Crystal & Theory & Result \\
\hline
calcium fluoride (111) covered by molybdenum (110) & r²SCAN+rVV10 with HSE06 band edges & Schottky barrier Φ$_{n}$ 3.24 eV \\
MgSe0.3125Te0.6875/Zn0.375Mg0.625Te on Zn0.375Mg0.625Te(001) & HSE06 + spin-orbit coupling & conduction band offset ΔE$_{c}$ (positive if lower in MgSe$_{0.3125}$Te$_{0.6875}$) 0.074 eV; valence band offset ΔE$_{v}$ (positive if lower in Zn$_{0.375}$Mg$_{0.625}$Te) -0.370 eV; calculated band gap of MgSe$_{0.3125}$Te$_{0.6875}$ 2.786 eV; calculated band gap of Zn$_{0.375}$Mg$_{0.625}$Te 2.490 eV \\